Calculated properties

Within GGA-PBEsol, tetragonal Pt2MoTa5 (P-4m2) is found to have an energy of formation of -0.39 eV per atom.